Sc3Ge4 (scandium germanide) (Cmcm, #63), neutral vacant germanium site (next to 2 Ge and 7 Sc), 42-atom simulation cell; r²SCAN+D3(BJ)-ATM; mean density of states in a window of roughly ±0.4 eV centred on E_F: 0.392 states/eV per atom
Sn3Ta2S2Se8 (P3m1, #156), bromine incorporated on the sulfur sublattice (next to 3 Ta), 1 of 6 replaced; r²SCAN+SOC; mean density of states in a window of roughly ±0.4 eV centred on E_F: 0.287 states/eV per atom
CoNi2Au3Sn6 (C2/m), Pd substituting for Ni, 25% Pd; r²SCAN; mean density of states in a window of roughly ±0.4 eV centred on E_F: 0.462 states/eV per atom
Nb2Mo3Se10 (niobium molybdenum selenide), tungsten incorporated on the niobium sublattice (site 2 of 2) in a sheet, 1 of 4 replaced; GFN1-xTB (tight binding); mean density of states in a window of roughly ±0.4 eV centred on E_F: 0.681 states/eV per atom
SrScPt2In (I-4m2), Mg substituting for In, 1 in 5; EV93; mean density of states in a window of roughly ±0.4 eV centred on E_F: 0.632 states/eV per atom
TiNi3Si4 (titanium nickel silicide) (Pmc2_1, #26), neutral vacant silicon site (site 4 of 4), 32-atom simulation cell; HSE; mean density of states in a window of roughly ±0.4 eV centred on E_F: 0.283 states/eV per atom
Ti2Al (P-62m), neutral Al vacancy, 36-atom cell; HSE; mean density of states in a window of roughly ±0.4 eV centred on E_F: 0.531 states/eV per atom
Y6FeIn2 (P-62m), neutral In-on-Y antisite (14-fold site), 27-atom cell; GGA-PBEsol; mean density of states in a window of roughly ±0.4 eV centred on E_F: 1.153 states/eV per atom; DOS spin polarization near E_F: -1.89 %; total magnetization of the cell: 0.343 μB; largest local magnetic moment (spin contribution): 0.698 μB